First-principles data

- LaRuSi$_{3}$ (#107): PBEsol, harmonic lowest optical phonon at Γ (negative if imaginary) by PBEsol 139 cm⁻¹, highest phonon at Γ without the LO shift by PBEsol 392 cm⁻¹, lowest phonon among the waves that double the cell (negative if imaginary) by PBEsol 94 cm⁻¹, most imaginary phonon (negative, or 0 if there is none) by PBEsol 0 cm⁻¹, top of the phonon spectrum by PBEsol 410 cm⁻¹, mean phonon frequency by PBEsol 222 cm⁻¹
- KTlBr2 (P4/mmm), element: Tl: PBEsol, harmonic lowest optical phonon at Γ (negative if imaginary) by PBEsol 15 cm⁻¹, highest phonon at Γ without the LO shift by PBEsol 106 cm⁻¹, lowest phonon among the waves that double the cell (negative if imaginary) by PBEsol 13 cm⁻¹, most imaginary phonon (negative, or 0 if there is none) by PBEsol 0 cm⁻¹, top of the phonon spectrum by PBEsol 137 cm⁻¹, mean phonon frequency by PBEsol 69 cm⁻¹
- LaAu$_{2}$ (#139): PBEsol, harmonic lowest optical phonon at Γ (negative if imaginary) by PBEsol 59 cm⁻¹, highest phonon at Γ without the LO shift by PBEsol 135 cm⁻¹, lowest phonon among the waves that double the cell (negative if imaginary) by PBEsol 23 cm⁻¹, most imaginary phonon (negative, or 0 if there is none) by PBEsol 0 cm⁻¹, top of the phonon spectrum by PBEsol 143 cm⁻¹, mean phonon frequency by PBEsol 76 cm⁻¹
- Li6BeSi2 (P-6m2): PBEsol, harmonic lowest optical phonon at Γ (negative if imaginary) by PBEsol -58 cm⁻¹, highest phonon at Γ without the LO shift by PBEsol 490 cm⁻¹, lowest phonon among the waves that double the cell (negative if imaginary) by PBEsol 84 cm⁻¹, most imaginary phonon (negative, or 0 if there is none) by PBEsol -58 cm⁻¹, top of the phonon spectrum by PBEsol 530 cm⁻¹